Ta2WAl (P4/mmm, #123), neutral antisite Ta on the Al sublattice, 32-atom supercell, elemental reference states; LDA (remark: doubtful: it includes the strain energy of another functional's geometry); formation energy: 0.29 eV
Ti6CoS2 (P31m, #157), neutral Ti vacancy defect (11-fold site), 27-atom supercell, elemental reference states; r²SCAN; formation energy: 1.92 eV
ordered Mg1.5Cd0.5SnO4 (C2/m, #12), neutral O vacancy defect (next to 1 Cd, 1 Mg and 2 Sn), 28-atom supercell, elemental reference states; r²SCAN; formation energy: 4.76 eV
Ti2WGe2 (P4/mbm), neutral H interstitial, 30-atom cell, from the pure elements; PET-MAD-S 1.6 (machine-learned potential); formation energy: -0.30 eV
WSSe (Pnnm, #58), neutral W vacancy defect, 24-atom supercell, elemental reference states; HSE06+D3(BJ) (remark: doubtful: it includes the strain energy of another functional's geometry); formation energy: 6.03 eV
BaIrRhB2 (I-4m2, #119), neutral H in an interstitial position, 25-atom supercell, elemental reference states; PET-MAD-S 1.6 (machine-learned potential); formation energy: -0.62 eV
Cu7Al (Fm-3m, #225), neutral antisite Al on the Cu sublattice (next to 2 Al and 10 Cu), 32-atom supercell, Cu-rich conditions; HSE06 (remark: doubtful: it includes the strain energy of another functional's geometry); formation energy: 0.44 eV
InGa4P3As2 (I-4m2), neutral P vacancy (site 2 of 2), 30-atom cell, from the pure elements; r2SCAN+rVV10; formation energy: 3.98 eV
BaIrGaO6 (P312, #149), neutral O vacancy defect, 27-atom supercell, elemental reference states; vdW-DF2 (remark: doubtful: it includes the strain energy of another functional's geometry); formation energy: 1.41 eV
NbRh2Pt (P4/mmm, #123), neutral Pt vacancy defect, 32-atom supercell, elemental reference states; LDA (remark: doubtful: it includes the strain energy of another functional's geometry); formation energy: 3.56 eV
CsTiTe2 (C2/c, #15), neutral Ti vacancy defect, 32-atom supercell, elemental reference states; HSE06 (remark: doubtful: it includes the strain energy of another functional's geometry); formation energy: 2.98 eV
BaCa2ZnSe4 (Cmcm, #63), neutral Zn vacancy defect, 32-atom supercell, elemental reference states; r2SCAN+rVV10; formation energy: 3.50 eV
In5AlAs3Sb3 (Pm), neutral In vacancy (site 1 of 5), 24-atom cell, from the pure elements; PET-OMat-S (machine-learned potential); formation energy: 2.47 eV
RuPd7 (Fm-3m, #225), neutral Ru vacancy defect, 32-atom supercell, Ru-rich conditions; HSE06 (remark: doubtful: it includes the strain energy of another functional's geometry); formation energy: 0.14 eV
YSc2Zn (P4/mmm), neutral Y-on-Zn antisite, 32-atom cell, from the pure elements; r²SCAN; formation energy: 1.86 eV
ordered Mg0.25Zn0.75Se0.75Te0.25 (P3m1, #156), neutral antisite Te on the Se sublattice (next to 1 Mg and 3 Zn), 32-atom supercell, elemental reference states; HSE06; formation energy: 0.58 eV
CsNaPtAs2 (C2/c), neutral As vacancy, 30-atom cell, from the pure elements; r²SCAN; formation energy: 1.91 eV
TaCuAl6 (P4/mmm), neutral Al vacancy (next to 8 Al and 4 Cu), 32-atom cell, from the pure elements; PBEsol; formation energy: -0.05 eV
Ca2Pd3Au (R-3m, #166), neutral antisite Au on the Pd sublattice, 24-atom supercell, elemental reference states; r2SCAN+rVV10+SOC (remark: doubtful: it includes the strain energy of another functional's geometry); formation energy: -0.12 eV
BaAg2InSe4 (I-42m, #121), neutral In vacancy defect, 32-atom supercell, elemental reference states; mBEEF (remark: doubtful: it includes the strain energy of another functional's geometry); formation energy: 3.82 eV
ordered In1.5Ga1.5N2As (P3m1, #156), neutral antisite As on the Ga sublattice (site 2 of 3), 36-atom supercell, elemental reference states; SevenNet-0 (machine-learned potential); formation energy: 1.36 eV
Ba2BiNbO6 (R3), neutral Ba vacancy (site 2 of 2), 30-atom cell, from the pure elements; r²SCAN; formation energy: 6.81 eV
Y5Ir2In4 (Pbam), neutral In vacancy (13-fold site), 44-atom cell, from the pure elements; PET-OMAD-S (machine-learned potential); formation energy: 2.09 eV
HfIrRhSn (I-4m2), neutral Sn vacancy, 32-atom cell, from the pure elements; SevenNet-l3i5 (machine-learned potential) (remark: doubtful: it relaxed to a cell whose proportions differ from the given one's by over 8%); formation energy: 0.81 eV
SrAg2GaSn (I4mm, #107), neutral Sr vacancy defect, 25-atom supercell, elemental reference states; PET-OMat-S (machine-learned potential); formation energy: 2.85 eV
Ba8Bi5Se (I-4, #82), neutral Bi vacancy defect (site 1 of 2), 28-atom supercell, elemental reference states; PET-OMAD-S (machine-learned potential); formation energy: 1.03 eV
ScCoZn (P31m, #157), neutral H in an interstitial position, 27-atom supercell, elemental reference states; r²SCAN; formation energy: -0.63 eV
YPtAu2 (I-4m2, #119), neutral antisite Y on the Au sublattice (site 2 of 2), 36-atom supercell, elemental reference states; r2SCAN-L (remark: doubtful: it includes the strain energy of another functional's geometry); formation energy: -0.03 eV
Sr3Ca4Zn (P4/mmm, #123), neutral antisite Ca on the Sr sublattice (site 2 of 2), 32-atom supercell, elemental reference states; LDA (remark: doubtful: it includes the strain energy of another functional's geometry); formation energy: 0.16 eV
Zr6AuSn2 (P31m, #157), neutral Sn self-interstitial, 27-atom supercell, elemental reference states; HSE06 (remark: doubtful: it includes the strain energy of another functional's geometry); formation energy: 1.78 eV
Hf3TiVN5 (R3m, #160), neutral antisite Ti on the Hf sublattice (site 3 of 3), 40-atom supercell, elemental reference states; r²SCAN (remark: doubtful: the cells may differ in a second way, such as a distortion that only some of them made, so their differences needn't come from the stated change); formation energy: -0.33 eV
MgCd2Se2Te (P3m1), neutral Te interstitial, 24-atom cell, from the pure elements; SOGGA; formation energy: 1.81 eV